DFT results

compound, symmetry, case, theory, remark, vacuum work function [eV]
Ta5Ru6Cu, Immm, "(001) surface, 13.1 Å film", PBEsol, -, 4.88
(112̄0)-oriented Y₂Ni₂Se surface, R3̄m, 7.8 Å film, HSE06, doubtful, 3.27
PtTa₂Se₆, -, 2D form, PBEsol, -, 5.03
Rh₂CoSe₆, -, "(100) thin film, about 9 Å thick (on the ordered crystal's own axes), with Te for the outermost Se", HSEsol+SOC, -, 4.82
(100)-oriented ScRhAu₂ surface, I4/mmm, 3.9 Å film, LDA, -, 4.61
La4PdNi, P4/mcc, "(101) surface, 7.1 Å film", HSE06, -, 2.86
(100)-oriented Mg₄Ag₃ surface, I4/mmm, 8.3 Å film, MS-PBEl, -, 3.64
(100)-oriented Pt₃Si surface, Pnma, 5.5 Å film, r2SCAN+rVV10, -, 5.17
Ba5Ga2Bi5, C2/m, "(110) surface, 13.4 Å film", HSE06, -, 3.06
(112̄0)-oriented Co₄NiCu surface, P3m1, 6.1 Å film, vdW-DF, -, 4.11
(112̄0)-oriented Ti₄AuZnC₂ surface, P6̄m2, 4.5 Å film, r2SCAN+SOC, -, 3.56
CaNi4Si2, P42/mnm, "(001) surface, 7.2 Å film", PBEsol, -, 4.00
(100)-oriented Ag₈Sn₃ surface, C2/m, 13.6 Å film, r2SCAN, -, 4.22
(110)-oriented FeRhPd surface, P4/nmm, 3.8 Å film, PBEsol, -, 4.93
Sc2GaSn3, I41/amd, "(001) surface, 7.5 Å film", TM, -, 4.28
NaOsOCl₄, C2/m, "2D form, 1 layer", HSE06+D3(BJ), doubtful: this k-mesh is coarse for a metal, 7.14
Ba3Al2Sn2, Immm, "(100) surface, 4.6 Å film", r2SCAN, -, 2.41
barium silicide (BaSi₂), P6/mmm, "(101̄1) facet, 17.3 Å film", LDA, -, 3.29
(001)-oriented V₃Ni₂ surface, I4/mmm, 9.5 Å film, r2SCAN, -, 5.09
CuAl3, R-3m, "(11-20) surface, 4.2 Å film", optB86b-vdW, -, 4.47
(101̄0)-oriented Sc₃ZnGa₃Ge₂ surface, P6̄2m, 17.6 Å film, r2SCAN, -, 3.44
MoIr8, -, "(100) film, about 8 Å thick ({110} on the underlying cubic axes)", SOGGA, -, 4.88
(100)-oriented V₅Al₃ surface, I4/mmm, 3.7 Å film, PBEsol, -, 4.40
(010)-oriented MgRhSi₂ surface, Cmcm, 8.9 Å film, v2-sregTM, -, 3.61